- OH-terminated amorphous SiO2 (4.1 OH nm⁻²), reaction O-H* + Mo(C6H6)2 → O-Mo(C6H6)(C6H6·H)* at a full inhibitor layer of acetic acid (bound by AcOH + OH* → C2H3O2* + H2O; 3.4 per nm²), less one molecule per cell,, 1.45 nm² periodic slab model: rev-vdW-DF2//r2SCAN+rVV10 (remark: not checked against measurements; a structure isn't fully relaxed; an unconfirmed saddle; one patch of a glass that a learned potential made; the slab has a lower form) transition-state energy (relative to the separated reactants) 1.20 eV, shift of the transition-state energy by the inhibitor (inhibited less uninhibited surface, each at its best site) 1.18 eV
- bare (110) face of tungsten, reaction MoCl5 → MoCl4* + Cl* at a full inhibitor layer of p-toluidine (bound by toluidine → C7H8N* + ½ H2; 2.0 per nm²), 1.48 nm² periodic slab model: rev-vdW-DF2//r2SCAN+rVV10 (remark: not checked against measurements; the inhibitors move aside, over an unknown barrier) transition-state energy (relative to the separated reactants) 0.32 eV, shift of the transition-state energy by the inhibitor (inhibited less uninhibited surface, each at its best site) 6.46 eV, reaction energy (from the separated reactants to the adsorbed products) -1.03 eV
- amorphous Al2O3 with 7.2 OH per nm², reaction MoOCl4 → MoOCl3* + Cl*, 1.11 nm² cell: optB88-vdW//r2SCAN+rVV10 (remark: r2SCAN+rVV10 missed its lab check on barriers; one patch of a glass that a learned potential made; the saddle may be that of another motion; the slab has a lower form) transition-state energy (relative to the separated reactants) -0.35 eV
- bare (0001) face of ruthenium, reaction HfCl4 → HfCl4* (between the inhibitors) at a full inhibitor layer of pivalic acid (bound by tBuCOOH → C5H9O2* + ½ H2; 3.8 per nm²), less one molecule per cell,, 1.57 nm² periodic slab model: optB88-vdW//r2SCAN+rVV10 (remark: not checked against measurements; the inhibitors move aside, over an unknown barrier; the top may be a constrained point on the way into the layer) transition-state energy (relative to the separated reactants) 0.05 eV, activation barrier (from the adsorbed state) 0.73 eV